With r²SCAN+rVV10, we obtain for Os1 Pd1 S3 (space group P1̄) a density of 8.11 g/cc, an E_hull (compound itself excluded from the hull) of 93 meV/atom, an energy of cohesion of 4.87 eV/atom and a density of states at the Fermi energy of 0.19 per eV per atom.
Calculations on N4 Nb2 Ni1 (space group P1̄) with r²SCAN yield a density of 5.94 g/cc, an E_hull (compound itself excluded from the hull) of 86 meV/atom, an energy of cohesion of 5.97 eV/atom and a density of states at the Fermi energy of 0.19 per eV per atom.
Calculations on Cu1 O1 (space group R3̄c) with r²SCAN+U+rVV10 yield a density of 5.20 g/cc. Experiment gives Cu1 O1 (tenorite, C2/c) a density of 6.515 g/cm³ (X-ray density from cell volume, diffraction).
With r²SCAN, we obtain for Bi1 Ca2 N3 Sr1 (space group P2₁/m) a density of 4.61 g/cc, an E_hull (compound itself excluded from the hull) of 47 meV/atom, an energy of cohesion of 4.05 eV/atom and a density of states at the Fermi energy of 0.09 per eV per atom.
With r²SCAN, we obtain for H1 N1 Zr1 (space group F4̄3m) a density of 5.62 g/cc, an E_hull (compound itself excluded from the hull) of 28 meV/atom and an energy of cohesion of 5.57 eV/atom.
Calculations on Cl6 Mn3 S3 Y2 (space group R3̄c) with r²SCAN yield a density of 2.72 g/cc and an energy of cohesion of 4.31 eV/atom.
Calculations on Y2PaC2 (space group P-3m1) with r²SCAN yield a density of 7.01 g/cc, an energy of cohesion of 6.46 eV/atom and a density of states at the Fermi energy of 0.662 per eV per atom.
Calculations on As4 Ca4 Hf1 (space group Cmc2₁) with r²SCAN yield a density of 4.43 g/cc and an energy of cohesion of 4.22 eV/atom.
With r²SCAN+U, we obtain for RuV2O6 (space group P-1) a density of 4.69 g/cc and an E_hull (compound itself excluded from the hull) of 215 meV/atom.
Calculations on Gd3 O12 Tl5 (space group R3̄) with r²SCAN yield a density of 9.17 g/cc, an E_hull (compound itself excluded from the hull) of 28 meV/atom and an energy of cohesion of 4.69 eV/atom.
Calculations on Zr3N2 (space group R-3c) with r²SCAN yield a density of 6.93 g/cc, an E_hull (compound itself excluded from the hull) of 31 meV/atom, an energy of cohesion of 6.91 eV/atom and a density of states at the Fermi energy of 0.38 per eV per atom.
Calculations on Li3HTeO5 (space group P-1) with r²SCAN yield a density of 4.09 g/cc, an E_hull (compound itself excluded from the hull) of 39 meV/atom and an energy of cohesion of 4.02 eV/atom.
Calculations on B1 La1 Rh1 (space group Cmmm) with r²SCAN yield a density of 7.87 g/cc, an E_hull (compound itself excluded from the hull) of 43 meV/atom, an energy of cohesion of 5.89 eV/atom and a density of states at the Fermi energy of 0.24 per eV per atom.
With r²SCAN+rVV10, we obtain for ullmannite-type IrSbSe (space group P213) a density of 10.92 g/cc, an E_hull (compound itself excluded from the hull) of -129 meV/atom and an energy of cohesion of 4.92 eV/atom. When IrSbSe (P213) is measured, the density is 11.04 g/cm³ (pyrite type, 298 K, ordered, X-ray density).
Calculations on Mn2 O6 Pt1 (space group P3̄1m) with r²SCAN+U+rVV10 yield a density of 6.81 g/cc and an E_hull (compound itself excluded from the hull) of 96 meV/atom.
With r²SCAN, we obtain for Al1 Co4 Ge1 U4 (space group P4̄) a density of 12.24 g/cc, an E_hull (compound itself excluded from the hull) of 97 meV/atom, an energy of cohesion of 5.01 eV/atom and a density of states at the Fermi energy of 0.77 per eV per atom.
With r²SCAN, we obtain for Ca1 Fe2 N3 Sc1 (space group Pmmm) a density of 4.51 g/cc, an E_hull (compound itself excluded from the hull) of 159 meV/atom, an energy of cohesion of 5.12 eV/atom and a density of states at the Fermi energy of 0.26 per eV per atom.
With r²SCAN, we obtain for Mn3 N1 Rh1 (space group Amm2) a density of 7.65 g/cc, an E_hull (compound itself excluded from the hull) of 188 meV/atom, an energy of cohesion of 4.31 eV/atom and a density of states at the Fermi energy of 0.48 per eV per atom.
With r²SCAN+rVV10, we obtain for La2 Pu1 Th2 (space group I4/mmm) a density of 10.07 g/cc, an energy of cohesion of 4.94 eV/atom and a density of states at the Fermi energy of 1.23 per eV per atom.
With r²SCAN+rVV10, we obtain for CuCo2Se3 (space group Pnma) a density of 5.78 g/cc, an E_hull (compound itself excluded from the hull) of 120 meV/atom, an energy of cohesion of 3.91 eV/atom and a density of states at the Fermi energy of 0.52 per eV per atom.
Calculations on Ru4O9 (space group C2/c) with r²SCAN yield a density of 6.65 g/cc, an E_hull (compound itself excluded from the hull) of 2 meV/atom, an energy of cohesion of 5.01 eV/atom and a density of states at the Fermi energy of 0.22 per eV per atom.
Calculations on Bi7 Co1 Sc1 (space group P3m1) with r²SCAN+rVV10 yield a density of 9.54 g/cc, an E_hull (compound itself excluded from the hull) of 90 meV/atom, an energy of cohesion of 3.11 eV/atom and a density of states at the Fermi energy of 0.29 per eV per atom.
With r²SCAN+rVV10, we obtain for Bi3 Cu1 Sn2 (space group P3) a density of 8.28 g/cc, an E_hull (compound itself excluded from the hull) of 37 meV/atom, an energy of cohesion of 3.09 eV/atom and a density of states at the Fermi energy of 0.14 per eV per atom.
With r²SCAN, we obtain for C1 N1 Re1 W1 (space group P6₃/mmc) a density of 15.67 g/cc, an energy of cohesion of 7.16 eV/atom and a density of states at the Fermi energy of 0.214 per eV per atom.